Computed values

With HSE06, we obtain for VBO$_4$ (Pnma) a computed smallest direct gap of 4.39 eV.